Relaxed structures from a DFT study of the reaction AlMe3 → AlMe2* + Me* (dissociative adsorption) on bare rutile TiO2(110)

They can include metastable forms and reference structures, such as a clean host or a free molecule. Learned potentials proposed many of the starting structures, and made any amorphous part.

A slab (AlC3H21O78Ti36), relaxed in r2SCAN+rVV10 with the first 54 atoms held:
139
Lattice="10.9719 0 0 3.3121 10.4601 0 0 0 27.5" pbc="T T F"
H 0.693 0.504 6
H 3.074 2.247 6
H 5.455 3.991 6
H 7.835 5.734 6
H 10.216 7.477 6
H 12.597 9.221 6
H 6.201 1.511 6.433
O 2.484 1.582 6.391
O 4.865 3.325 6.391
H 8.581 3.255 6.433
H 10.962 4.998 6.433
O 7.245 5.068 6.391
H 2.371 6.741 6.433
O 9.626 6.812 6.391
H 4.751 8.485 6.433
O 12.007 8.555 6.391
H 7.132 10.228 6.433
O 3.415 10.299 6.391
O 6.676 0.872 7.001
O 9.057 2.615 7.001
O 11.438 4.358 7.001
O 2.846 6.102 7.001
O 5.227 7.845 7.001
O 7.608 9.588 7.001
Ti 0 0 8.27
Ti 5.486 0 8.27
O 9.032 0.152 8.27
O 4.321 1.591 8.27
Ti 2.381 1.743 8.27
Ti 7.867 1.743 8.27
O 11.413 1.895 8.27
O 6.701 3.335 8.27
Ti 4.761 3.487 8.27
Ti 10.247 3.487 8.27
O 2.821 3.639 8.27
O 9.082 5.078 8.27
Ti 1.656 5.23 8.27
Ti 7.142 5.23 8.27
O 5.202 5.382 8.27
O 11.463 6.821 8.27
Ti 4.037 6.973 8.27
Ti 9.523 6.973 8.27
O 7.583 7.125 8.27
O 2.871 8.565 8.27
Ti 6.417 8.717 8.27
Ti 11.903 8.717 8.27
O 9.963 8.869 8.27
O 5.252 10.308 8.27
O 6.676 0.872 9.538
O 9.057 2.615 9.538
O 11.438 4.358 9.538
O 2.846 6.102 9.538
O 5.227 7.845 9.538
O 7.608 9.588 9.538
O 2.402 1.73 10.306
O 4.783 3.475 10.297
O 7.174 5.23 10.302
O 9.538 6.968 10.313
O 11.908 8.697 10.301
O 3.333 10.448 10.296
Ti 5.999 4.386 11.418
Ti 13.071 9.563 11.416
O 8.642 0.701 11.541
Ti 1.193 0.868 11.465
O 11.023 2.433 11.536
Ti 3.593 2.621 11.464
O 2.436 4.18 11.536
O 4.809 5.928 11.541
O 4.741 1.034 11.559
Ti 9.059 2.617 11.628
O 7.126 2.775 11.555
O 9.505 4.505 11.56
Ti 2.856 6.103 11.632
Ti 8.403 6.143 11.566
O 11.893 6.253 11.563
O 7.181 7.676 11.561
Ti 10.67 7.8 11.564
O 3.286 7.998 11.555
O 9.569 9.424 11.56
O 5.667 9.746 11.559
Ti 6.687 0.862 11.669
Ti 11.452 4.349 11.681
Ti 5.24 7.842 11.667
Ti 7.615 9.588 11.674
O 2.395 1.738 12.844
O 4.774 3.48 12.841
O 7.142 5.218 12.834
O 9.545 6.956 12.848
O 11.926 8.729 12.829
O 3.327 10.456 12.84
O 6.697 0.871 13.528
O 9.091 2.614 13.52
O 11.472 4.317 13.524
O 2.855 6.07 13.52
O 5.228 7.832 13.528
O 7.612 9.594 13.529
Ti 2.406 1.721 14.634
Ti 4.787 3.475 14.625
Ti 7.143 5.245 14.621
Ti 11.901 8.726 14.614
Ti 3.325 10.441 14.623
Ti 10.225 3.404 14.924
O 9.044 5.074 14.944
Ti 1.747 5.235 14.927
O 11.495 6.86 14.903
O 7.607 7.068 14.935
O 10.022 8.835 14.937
O 9.08 0.111 14.95
O 4.306 1.621 14.963
Ti 7.849 1.722 14.993
O 11.466 1.859 14.978
O 6.681 3.361 14.955
O 2.85 3.585 14.978
O 5.238 5.332 14.956
Ti 9.581 6.909 15.039
Ti 4.071 6.991 14.994
O 2.861 8.599 14.955
Ti 6.44 8.707 14.989
O 5.238 10.339 14.962
Ti 8.811 10.438 14.993
O 9.086 2.592 16.041
O 2.862 6.08 16.044
O 6.688 0.855 16.071
O 11.368 4.463 16.111
O 5.249 7.836 16.07
O 7.634 9.558 16.071
H 8.761 7.794 16.976
C 9.579 7.097 17.22
Al 10.796 5.197 17.672
H 10.358 7.729 17.65
H 9.094 6.516 18.017
H 8.523 4.014 18.129
H 12.699 6.902 18.171
C 9.498 4.085 18.616
H 9.85 3.057 18.739
C 12.225 6.06 18.68
H 2.055 5.353 18.914
H 9.337 4.491 19.621
H 11.832 6.424 19.635

A slab (AlC3H21O78Ti36), relaxed in r2SCAN+rVV10 with the first 54 atoms held:
139
Lattice="10.9719 0 0 3.3121 10.4601 0 0 0 27.5" pbc="T T F"
H 0.693 0.504 6
H 3.074 2.247 6
H 5.455 3.991 6
H 7.835 5.734 6
H 10.216 7.477 6
H 12.597 9.221 6
H 6.201 1.511 6.433
O 2.484 1.582 6.391
O 4.865 3.325 6.391
H 8.581 3.255 6.433
H 10.962 4.998 6.433
O 7.245 5.068 6.391
H 2.371 6.741 6.433
O 9.626 6.812 6.391
H 4.751 8.485 6.433
O 12.007 8.555 6.391
H 7.132 10.228 6.433
O 3.415 10.299 6.391
O 6.676 0.872 7.001
O 9.057 2.615 7.001
O 11.438 4.358 7.001
O 2.846 6.102 7.001
O 5.227 7.845 7.001
O 7.608 9.588 7.001
Ti 0 0 8.27
Ti 5.486 0 8.27
O 9.032 0.152 8.27
O 4.321 1.591 8.27
Ti 2.381 1.743 8.27
Ti 7.867 1.743 8.27
O 11.413 1.895 8.27
O 6.701 3.335 8.27
Ti 4.761 3.487 8.27
Ti 10.247 3.487 8.27
O 2.821 3.639 8.27
O 9.082 5.078 8.27
Ti 1.656 5.23 8.27
Ti 7.142 5.23 8.27
O 5.202 5.382 8.27
O 11.463 6.821 8.27
Ti 4.037 6.973 8.27
Ti 9.523 6.973 8.27
O 7.583 7.125 8.27
O 2.871 8.565 8.27
Ti 6.417 8.717 8.27
Ti 11.903 8.717 8.27
O 9.963 8.869 8.27
O 5.252 10.308 8.27
O 6.676 0.872 9.538
O 9.057 2.615 9.538
O 11.438 4.358 9.538
O 2.846 6.102 9.538
O 5.227 7.845 9.538
O 7.608 9.588 9.538
O 2.403 1.73 10.297
O 4.79 3.482 10.297
O 7.161 5.222 10.301
O 9.533 6.956 10.298
O 11.925 8.702 10.297
O 3.335 10.445 10.307
Ti 3.633 2.628 11.417
Ti 10.698 7.803 11.417
O 8.643 0.69 11.537
Ti 1.223 0.864 11.464
O 11.027 2.436 11.537
O 2.427 4.184 11.543
O 9.574 9.417 11.543
Ti 13.105 9.571 11.464
Ti 6.691 0.864 11.621
O 4.749 1.031 11.559
O 7.126 2.758 11.561
Ti 11.456 4.346 11.62
Ti 6.033 4.397 11.563
O 9.514 4.506 11.562
O 4.799 5.933 11.557
Ti 8.291 6.043 11.564
O 11.879 6.251 11.559
O 7.189 7.684 11.557
O 3.288 8.003 11.566
O 5.673 9.749 11.566
Ti 9.076 2.602 11.683
Ti 2.867 6.087 11.671
Ti 5.242 7.838 11.679
Ti 7.631 9.568 11.672
O 2.394 1.737 12.84
O 4.764 3.478 12.831
O 7.158 5.223 12.816
O 9.544 6.979 12.832
O 11.919 8.712 12.84
O 3.324 10.457 12.842
O 6.719 0.861 13.523
O 9.093 2.576 13.534
O 11.446 4.322 13.523
O 2.854 6.083 13.535
O 5.239 7.839 13.537
O 7.635 9.583 13.535
Ti 2.409 1.733 14.623
Ti 4.786 3.484 14.617
Ti 9.531 6.959 14.617
Ti 11.918 8.697 14.623
Ti 3.329 10.451 14.632
Ti 7.825 1.675 14.913
O 6.678 3.325 14.929
Ti 10.338 3.515 14.913
O 9.11 5.106 14.928
O 9.083 0.112 14.977
O 4.308 1.614 14.951
O 11.448 1.844 14.977
O 2.866 3.585 14.959
Ti 1.708 5.238 14.996
O 5.223 5.317 14.966
O 11.457 6.849 14.951
Ti 4.061 6.969 15.002
O 7.65 7.095 14.967
O 2.861 8.596 14.962
Ti 6.427 8.703 15.004
O 10.013 8.82 14.958
O 5.238 10.336 14.962
Ti 8.788 10.423 14.996
Ti 7.168 5.21 15.109
O 6.706 0.857 16.047
O 11.455 4.335 16.047
O 2.864 6.097 16.08
O 5.251 7.825 16.081
O 7.619 9.579 16.081
O 9.033 2.66 16.152
C 7.176 5.201 17.216
H 6.532 6.041 17.499
H 6.72 4.304 17.654
H 8.162 5.406 17.65
Al 8.782 3.006 17.87
H 6.477 1.91 18.316
H 10.507 4.887 18.306
C 7.446 1.962 18.813
C 10.171 3.98 18.809
H 7.782 0.925 18.923
H 11.063 3.356 18.925
H 7.3 2.361 19.821
H 9.83 4.245 19.814

A slab (AlC3H21O78Ti36), relaxed in r2SCAN+rVV10 with the first 54 atoms held:
139
Lattice="10.9719 0 0 3.3121 10.4601 0 0 0 27.5" pbc="T T F"
H 0.693 0.504 6
H 3.074 2.247 6
H 5.455 3.991 6
H 7.835 5.734 6
H 10.216 7.477 6
H 12.597 9.221 6
H 6.201 1.511 6.433
O 2.484 1.582 6.391
O 4.865 3.325 6.391
H 8.581 3.255 6.433
H 10.962 4.998 6.433
O 7.245 5.068 6.391
H 2.371 6.741 6.433
O 9.626 6.812 6.391
H 4.751 8.485 6.433
O 12.007 8.555 6.391
H 7.132 10.228 6.433
O 3.415 10.299 6.391
O 6.676 0.872 7.001
O 9.057 2.615 7.001
O 11.438 4.358 7.001
O 2.846 6.102 7.001
O 5.227 7.845 7.001
O 7.608 9.588 7.001
Ti 0 0 8.27
Ti 5.486 0 8.27
O 9.032 0.152 8.27
O 4.321 1.591 8.27
Ti 2.381 1.743 8.27
Ti 7.867 1.743 8.27
O 11.413 1.895 8.27
O 6.701 3.335 8.27
Ti 4.761 3.487 8.27
Ti 10.247 3.487 8.27
O 2.821 3.639 8.27
O 9.082 5.078 8.27
Ti 1.656 5.23 8.27
Ti 7.142 5.23 8.27
O 5.202 5.382 8.27
O 11.463 6.821 8.27
Ti 4.037 6.973 8.27
Ti 9.523 6.973 8.27
O 7.583 7.125 8.27
O 2.871 8.565 8.27
Ti 6.417 8.717 8.27
Ti 11.903 8.717 8.27
O 9.963 8.869 8.27
O 5.252 10.308 8.27
O 6.676 0.872 9.538
O 9.057 2.615 9.538
O 11.438 4.358 9.538
O 2.846 6.102 9.538
O 5.227 7.845 9.538
O 7.608 9.588 9.538
O 2.407 1.725 10.308
O 4.785 3.469 10.307
O 7.166 5.213 10.307
O 9.547 6.957 10.308
O 11.928 8.697 10.308
O 3.339 10.44 10.307
O 8.645 0.685 11.532
Ti 1.234 0.833 11.467
O 11.031 2.433 11.531
Ti 3.617 2.578 11.477
O 2.432 4.177 11.541
Ti 5.994 4.318 11.474
O 4.812 5.921 11.546
Ti 8.375 6.061 11.475
O 7.197 7.667 11.547
Ti 10.75 7.802 11.477
O 9.578 9.41 11.541
Ti 13.133 9.547 11.467
O 4.745 1.027 11.567
O 7.126 2.772 11.574
O 9.501 4.511 11.574
O 11.883 6.254 11.567
O 3.293 7.997 11.567
O 5.676 9.743 11.567
Ti 6.711 0.833 11.665
Ti 9.095 2.573 11.686
Ti 11.474 4.321 11.664
Ti 2.882 6.067 11.681
Ti 5.261 7.809 11.685
Ti 7.641 9.551 11.681
O 2.392 1.734 12.85
O 4.76 3.482 12.846
O 7.142 5.243 12.831
O 9.541 6.983 12.846
O 11.922 8.713 12.85
O 3.328 10.451 12.846
O 6.723 0.836 13.521
O 9.123 2.534 13.522
O 11.469 4.31 13.519
O 2.869 6.068 13.528
O 5.251 7.823 13.529
O 7.643 9.564 13.529
Ti 2.41 1.724 14.648
Ti 7.176 5.196 14.632
Ti 11.925 8.692 14.648
Ti 3.342 10.432 14.643
Ti 4.797 3.466 14.656
Ti 9.544 6.941 14.657
O 6.707 3.331 14.812
O 9.096 5.079 14.806
O 4.315 1.599 14.947
O 5.26 5.318 14.942
O 11.469 6.838 14.944
O 7.638 7.059 14.94
O 9.095 0.102 14.987
Ti 7.872 1.692 14.969
O 11.453 1.829 14.988
Ti 10.309 3.475 14.966
O 2.872 3.571 14.967
Ti 1.703 5.214 15.003
Ti 4.071 6.949 15.013
O 2.868 8.581 14.957
Ti 6.442 8.686 15.013
O 10.025 8.809 14.968
O 5.25 10.325 14.957
Ti 8.812 10.419 15.004
O 11.459 4.325 16.049
O 6.714 0.849 16.051
O 8.978 2.737 16.106
O 2.876 6.076 16.073
O 5.256 7.818 16.076
O 7.636 9.559 16.074
H 5.917 4.444 17.281
H 9.972 5.646 17.329
H 8.263 6.181 17.253
H 5.926 2.656 17.364
C 8.969 5.497 17.742
C 6.37 3.571 17.768
Al 8.376 3.578 17.781
H 6.043 3.636 18.814
H 9.01 5.84 18.783
H 10.356 2.398 18.932
H 8.927 1.364 18.982
C 9.27 2.4 19.072
H 9.085 2.705 20.107

A slab (AlC3H21O78Ti36), relaxed in r2SCAN+rVV10 with the first 54 atoms held:
139
Lattice="10.9719 0 0 3.3121 10.4601 0 0 0 27.5" pbc="T T F"
H 0.693 0.504 6
H 3.074 2.247 6
H 5.455 3.991 6
H 7.835 5.734 6
H 10.216 7.477 6
H 12.597 9.221 6
H 6.201 1.511 6.433
O 2.484 1.582 6.391
O 4.865 3.325 6.391
H 8.581 3.255 6.433
H 10.962 4.998 6.433
O 7.245 5.068 6.391
H 2.371 6.741 6.433
O 9.626 6.812 6.391
H 4.751 8.485 6.433
O 12.007 8.555 6.391
H 7.132 10.228 6.433
O 3.415 10.298 6.391
O 6.676 0.872 7.001
O 9.057 2.615 7.001
O 11.438 4.358 7.001
O 2.846 6.102 7.001
O 5.227 7.845 7.001
O 7.608 9.588 7.001
Ti 0 0 8.27
Ti 5.486 0 8.27
O 9.032 0.152 8.27
O 4.321 1.591 8.27
Ti 2.381 1.743 8.27
Ti 7.867 1.743 8.27
O 11.413 1.895 8.27
O 6.701 3.335 8.27
Ti 4.761 3.487 8.27
Ti 10.247 3.487 8.27
O 2.822 3.639 8.27
O 9.082 5.078 8.27
Ti 1.656 5.23 8.27
Ti 7.142 5.23 8.27
O 5.202 5.382 8.27
O 11.463 6.821 8.27
Ti 4.037 6.973 8.27
Ti 9.523 6.973 8.27
O 7.583 7.125 8.27
O 2.871 8.565 8.27
Ti 6.417 8.717 8.27
Ti 11.903 8.717 8.27
O 9.964 8.869 8.27
O 5.252 10.308 8.27
O 6.676 0.872 9.538
O 9.057 2.615 9.538
O 11.438 4.358 9.538
O 2.846 6.102 9.538
O 5.227 7.845 9.538
O 7.608 9.588 9.538
O 2.421 1.734 10.332
O 4.773 3.456 10.332
O 7.147 5.195 10.303
O 9.549 6.955 10.295
O 11.927 8.698 10.295
O 3.359 10.457 10.302
Ti 8.325 6.084 11.428
Ti 13.128 9.606 11.427
O 8.65 0.691 11.522
Ti 1.254 0.9 11.495
O 11.026 2.439 11.538
O 2.429 4.184 11.534
Ti 5.919 4.325 11.494
O 4.811 5.922 11.536
O 7.195 7.66 11.523
Ti 10.724 7.847 11.458
O 9.579 9.402 11.527
O 4.747 1.02 11.594
Ti 3.58 2.621 11.594
O 7.121 2.765 11.586
Ti 11.449 4.349 11.645
O 9.503 4.512 11.557
Ti 2.857 6.101 11.642
O 11.882 6.261 11.553
O 3.293 7.999 11.557
O 5.677 9.743 11.585
Ti 6.688 0.868 11.674
Ti 9.075 2.604 11.671
Ti 5.244 7.833 11.671
Ti 7.626 9.58 11.674
O 7.17 5.24 12.824
O 9.536 6.967 12.833
O 11.917 8.713 12.833
O 14.278 10.446 12.824
O 2.384 1.762 12.903
O 4.754 3.5 12.904
O 6.734 0.809 13.519
O 9.106 2.569 13.517
O 11.478 4.335 13.505
O 2.866 6.063 13.505
O 5.267 7.791 13.517
O 7.661 9.523 13.519
Ti 7.187 5.21 14.603
Ti 9.543 6.95 14.616
Ti 11.93 8.701 14.616
Ti 3.329 10.421 14.602
Ti 2.409 1.629 14.805
Ti 4.871 3.437 14.805
O 4.335 1.586 14.866
O 11.448 1.797 14.934
O 6.765 3.348 14.86
O 9.102 5.095 14.931
O 5.297 5.328 14.936
Ti 12.61 5.27 14.905
O 11.458 6.841 14.948
O 2.861 8.559 14.93
O 5.231 10.259 14.859
O 9.087 0.073 14.975
Ti 7.927 1.692 14.986
Ti 10.286 3.45 14.99
Ti 4.072 6.937 14.989
O 7.654 7.057 14.974
Ti 6.463 8.652 14.986
O 10.023 8.799 14.981
Ti 8.841 10.416 14.986
O 2.865 3.588 15.149
O 11.493 4.322 16.033
O 2.877 6.047 16.032
O 6.694 0.873 16.053
O 9.091 2.591 16.062
O 5.252 7.815 16.061
O 7.614 9.58 16.053
H 2.712 0.55 16.922
H 5.807 2.844 16.916
Al 2.95 3.465 17.044
C 2.35 1.525 17.255
C 4.978 3.466 17.261
H 1.284 1.454 17.478
H 5.354 4.465 17.492
H 2.854 1.595 18.232
H 4.772 2.991 18.232
H 2.448 5.494 18.548
H 12.1 4.326 18.63
C 2.213 4.429 18.569
H 2.635 4.017 19.493

A slab (AlC3H21O78Ti36), relaxed in r2SCAN+rVV10 with the first 54 atoms held:
139
Lattice="10.9719 0 0 3.3121 10.4601 0 0 0 27.5" pbc="T T F"
H 0.693 0.504 6
H 3.074 2.247 6
H 5.455 3.991 6
H 7.835 5.734 6
H 10.216 7.477 6
H 12.597 9.221 6
H 6.201 1.511 6.433
O 2.484 1.582 6.391
O 4.865 3.325 6.391
H 8.581 3.255 6.433
H 10.962 4.998 6.433
O 7.245 5.068 6.391
H 2.371 6.741 6.433
O 9.626 6.812 6.391
H 4.751 8.485 6.433
O 12.007 8.555 6.391
H 7.132 10.228 6.433
O 3.415 10.299 6.391
O 6.676 0.872 7.001
O 9.057 2.615 7.001
O 11.438 4.358 7.001
O 2.846 6.102 7.001
O 5.227 7.845 7.001
O 7.608 9.588 7.001
Ti 0 0 8.27
Ti 5.486 0 8.27
O 9.032 0.152 8.27
O 4.321 1.591 8.27
Ti 2.381 1.743 8.27
Ti 7.867 1.743 8.27
O 11.413 1.895 8.27
O 6.701 3.335 8.27
Ti 4.761 3.487 8.27
Ti 10.247 3.487 8.27
O 2.821 3.639 8.27
O 9.082 5.078 8.27
Ti 1.656 5.23 8.27
Ti 7.142 5.23 8.27
O 5.202 5.382 8.27
O 11.463 6.821 8.27
Ti 4.037 6.973 8.27
Ti 9.523 6.973 8.27
O 7.583 7.125 8.27
O 2.871 8.565 8.27
Ti 6.417 8.717 8.27
Ti 11.903 8.717 8.27
O 9.963 8.869 8.27
O 5.252 10.308 8.27
O 6.676 0.872 9.538
O 9.057 2.615 9.538
O 11.438 4.358 9.538
O 2.846 6.102 9.538
O 5.227 7.845 9.538
O 7.608 9.588 9.538
O 2.418 1.724 10.308
O 4.781 3.456 10.313
O 7.155 5.197 10.297
O 9.551 6.956 10.299
O 11.93 8.7 10.295
O 3.353 10.453 10.295
Ti 5.925 4.298 11.444
Ti 8.333 6.08 11.44
Ti 13.159 9.608 11.408
O 8.651 0.696 11.534
O 11.019 2.447 11.532
O 2.428 4.191 11.519
O 4.81 5.92 11.54
O 7.195 7.656 11.531
Ti 10.755 7.823 11.46
O 9.579 9.402 11.534
Ti 1.296 0.907 11.559
O 4.758 1.011 11.589
Ti 3.542 2.55 11.612
O 7.123 2.763 11.588
Ti 11.459 4.33 11.581
O 9.515 4.515 11.562
Ti 2.882 6.074 11.646
O 11.879 6.255 11.553
O 3.296 7.995 11.559
O 5.681 9.727 11.578
Ti 6.7 0.848 11.672
Ti 9.078 2.598 11.679
Ti 5.239 7.838 11.655
Ti 7.641 9.565 11.668
O 2.385 1.754 12.831
O 7.176 5.23 12.818
O 9.536 6.971 12.838
O 11.917 8.713 12.836
O 3.314 10.453 12.833
O 4.749 3.496 12.891
O 6.728 0.813 13.53
O 9.113 2.578 13.532
O 11.509 4.323 13.508
O 2.857 6.055 13.516
O 5.244 7.801 13.525
O 7.651 9.523 13.529
Ti 7.168 5.207 14.592
Ti 9.525 6.958 14.62
Ti 11.932 8.72 14.614
Ti 3.352 10.436 14.612
Ti 4.841 3.425 14.715
Ti 12.531 5.252 14.822
O 4.333 1.599 14.903
O 6.734 3.345 14.872
O 9.098 5.099 14.925
O 5.282 5.342 14.877
O 11.472 6.839 14.942
O 2.863 8.556 14.944
O 5.226 10.258 14.915
O 9.093 0.082 14.977
Ti 7.91 1.694 14.998
O 11.457 1.804 15.006
Ti 10.262 3.445 15.003
Ti 4.101 6.972 14.967
O 7.645 7.061 14.966
Ti 6.469 8.688 14.982
O 10.026 8.798 14.99
Ti 8.838 10.429 14.989
Ti 2.407 1.639 15.23
O 2.91 3.599 15.328
O 11.469 4.366 16.02
O 6.69 0.873 16.067
O 9.074 2.602 16.076
O 2.93 5.988 16.099
O 5.258 7.795 16.062
O 7.618 9.581 16.061
H 5.67 3.035 16.961
Al 3.228 4.459 17.041
C 2.405 1.416 17.291
C 5.095 3.851 17.411
H 2.224 0.362 17.51
H 5.776 4.704 17.497
H 3.372 1.689 17.718
H 1.61 2.028 17.723
H 4.931 3.479 18.431
H 12.063 4.497 18.5
C 2.167 4.503 18.672
H 2.404 5.438 19.194
H 2.409 3.689 19.359

A slab (AlC3H21O78Ti36), relaxed in r2SCAN+rVV10 with the first 54 atoms held:
139
Lattice="10.9719 0 0 3.3121 10.4601 0 0 0 27.5" pbc="T T F"
H 0.693 0.504 6
H 3.074 2.247 6
H 5.455 3.991 6
H 7.835 5.734 6
H 10.216 7.477 6
H 12.597 9.221 6
H 6.201 1.511 6.433
O 2.484 1.582 6.391
O 4.865 3.325 6.391
H 8.581 3.255 6.433
H 10.962 4.998 6.433
O 7.245 5.068 6.391
H 2.371 6.741 6.433
O 9.626 6.812 6.391
H 4.751 8.485 6.433
O 12.007 8.555 6.391
H 7.132 10.228 6.433
O 3.415 10.298 6.391
O 6.676 0.872 7.001
O 9.057 2.615 7.001
O 11.438 4.358 7.001
O 2.846 6.102 7.001
O 5.227 7.845 7.001
O 7.608 9.588 7.001
Ti 0 0 8.27
Ti 5.486 0 8.27
O 9.032 0.152 8.27
O 4.321 1.591 8.27
Ti 2.381 1.743 8.27
Ti 7.867 1.743 8.27
O 11.413 1.895 8.27
O 6.701 3.335 8.27
Ti 4.761 3.487 8.27
Ti 10.247 3.487 8.27
O 2.822 3.639 8.27
O 9.082 5.078 8.27
Ti 1.656 5.23 8.27
Ti 7.142 5.23 8.27
O 5.202 5.382 8.27
O 11.463 6.821 8.27
Ti 4.037 6.973 8.27
Ti 9.523 6.973 8.27
O 7.583 7.125 8.27
O 2.871 8.565 8.27
Ti 6.417 8.717 8.27
Ti 11.903 8.717 8.27
O 9.964 8.869 8.27
O 5.252 10.308 8.27
O 6.676 0.872 9.538
O 9.057 2.615 9.538
O 11.438 4.358 9.538
O 2.846 6.102 9.538
O 5.227 7.845 9.538
O 7.608 9.588 9.538
O 2.396 1.739 10.299
O 4.782 3.489 10.295
O 7.157 5.227 10.296
O 9.529 6.961 10.295
O 11.924 8.709 10.296
O 3.33 10.452 10.308
Ti 3.609 2.66 11.417
Ti 10.703 7.794 11.416
Ti 1.24 0.841 11.472
O 4.748 1.032 11.539
O 11.012 2.438 11.549
O 9.509 4.501 11.548
O 9.575 9.425 11.547
Ti 13.098 9.582 11.472
O 8.64 0.698 11.554
Ti 6.662 0.869 11.556
Ti 9.095 2.621 11.56
O 7.126 2.76 11.551
O 2.421 4.186 11.569
Ti 6.033 4.405 11.57
O 4.793 5.94 11.569
Ti 8.274 6.063 11.57
O 11.873 6.248 11.563
O 7.193 7.694 11.575
O 3.289 8.006 11.564
O 5.681 9.756 11.564
Ti 11.446 4.345 11.725
Ti 2.855 6.105 11.685
Ti 5.237 7.831 11.69
Ti 7.636 9.58 11.718
O 2.399 1.734 12.846
O 4.763 3.474 12.832
O 7.154 5.229 12.803
O 9.552 6.961 12.835
O 11.917 8.687 12.825
O 3.349 10.45 12.837
O 6.637 0.874 13.508
O 9.09 2.652 13.514
O 2.834 6.1 13.544
O 5.236 7.866 13.539
O 11.414 4.328 13.572
O 7.651 9.622 13.566
Ti 10.954 0.013 14.633
Ti 2.412 1.728 14.634
Ti 7.823 1.816 14.599
Ti 4.763 3.513 14.62
Ti 9.536 6.941 14.626
Ti 11.904 8.73 14.611
O 9.05 0.14 14.758
O 6.671 3.365 14.916
O 7.651 7.13 14.938
O 4.321 1.636 14.996
O 11.446 1.852 14.98
O 2.847 3.596 14.957
O 9.079 5.111 15.011
Ti 1.663 5.236 15.027
O 5.19 5.338 14.956
O 11.443 6.85 14.962
Ti 4.029 6.987 15.013
O 2.843 8.619 14.976
Ti 6.418 8.73 15.014
O 10.006 8.832 14.96
O 5.244 10.348 14.968
Ti 10.257 3.47 15.078
Ti 8.825 10.452 15.071
Ti 7.131 5.28 15.201
O 6.854 0.885 16.08
O 8.977 2.485 16.097
O 11.431 4.332 16.114
O 2.844 6.106 16.086
O 5.254 7.833 16.074
O 7.642 9.602 16.106
C 7.09 5.33 17.259
H 13.675 10.428 17.315
Al 8.141 1.366 17.351
H 12.302 9.339 17.461
H 7.89 4.693 17.643
H 6.125 4.979 17.627
H 7.237 6.364 17.577
C 12.675 10.327 17.762
H 6.364 2.798 18.58
H 12.854 10.252 18.839
C 7.268 2.25 18.852
H 7.92 2.946 19.387
H 6.971 1.484 19.577
